First-principles data

formula  space group  method  magnetic moment [μB per atom]
KSr2Y2Ge2O8(AsO4)  Ibca  HSE  0.00
PbBi2O4  C2  optB86b-vdW  0.00
Ni2ZrSn  Fm-3m  r²SCAN  0.00
Hf4AlBi2N2  P63/mmc  r2SCAN+rVV10  0.00
HgCdSi2As4  Pc  r²SCAN  0.00
ScAl(BO3)2  P2/c  r²SCAN  0.00
beta-Ag3VO4  -  r²SCAN  0.00
MgIn8  I4/mmm  r2SCAN+rVV10  0.00